Simulation summary

Calculations on Zr5P2Se4 (No. 12) with rev-vdW-DF2 yield an electronic density of states near the Fermi level (within about 0.4 eV) of 0.349 states/eV per atom.

With HSE06, we obtain for MnRh5Cu2 (I4/mmm) an electronic density of states near the Fermi level (within about 0.4 eV) of 0.703 states/eV per atom, a spin polarisation of the electronic states near the Fermi level of 26.21 % and a largest atomic spin magnetic moment of 4.206 μ_B.

Calculations on Bi substituting for In in Pd3In (Pm-3m) (1 in 8) with rev-vdW-DF2 yield an electronic density of states near the Fermi level (within about 0.4 eV) of 0.709 states/eV per atom.

Calculations on Cd substituting for In in MgInVO4 (Imma) (1 in 4) with OFR2 yield an electronic density of states near the Fermi level (within about 0.4 eV) of 0.248 states/eV per atom, a spin polarisation of the electronic states near the Fermi level of 99.98 %, a net spin magnetization integrated over the cell of 7 μ_B and a largest atomic spin magnetic moment of 1.607 μ_B.

Calculations on a Zr-for-Sr substitution (Zr_Sr) (9-fold site) in Sr5MgZn2 (No. 69) (on 1 of 20 sublattice sites) with HSE06 yield an electronic density of states near the Fermi level (within about 0.4 eV) of 0.898 states/eV per atom.

Calculations on a Nb-for-W substitution (Nb_W) in VWCr2 (No. 123) (on 1 of 8 sublattice sites) with optB86b-vdW yield an electronic density of states near the Fermi level (within about 0.4 eV) of 0.668 states/eV per atom.

With r²SCAN+SOC, we obtain for Hf6BGe2 (No. 157) an electronic density of states near the Fermi level (within about 0.4 eV) of 0.576 states/eV per atom.

Calculations on a neutral Cu vacancy (next to 3 Sb) in Ca2Cu2AsSb (P-6m2) (24-atom cell) with optB88-vdW (remark: doubtful: the average over energy may be far from the value at the Fermi level itself, and can even change the other way) yield an electronic density of states near the Fermi level (within about 0.4 eV) of 0.130 states/eV per atom.